Computed values

* Pt3Te2 (space group I4/mmm), nanosheet, 2 layers: rev-vdW-DF2 (remark: doubtful) DOS near EF (about ±0.2 eV) 0.416 states/eV per atom
* CdZnSeTe(11-20) (space group R3m), 6.3 Å film: PBE CBM depth below vacuum 3.7 eV